Calculated properties

compound & theory & remark & ΔE‡ from the separately adsorbed reactants [eV] \\
\hline
adsorbed NH + adsorbed O → adsorbed OH + adsorbed N over Ru(10$\bar{1}$1) & rev-vdW-DF2 & this method missed its lab check & 1.43 \\
Mo(110) surface step EtC₅H₄(a) + O(a) → cyclo[C(CHCH$_{3}$)CHCHCHCH](a) + OH(a) & RPBE//rev-vdW-DF2 & - & 1.41 \\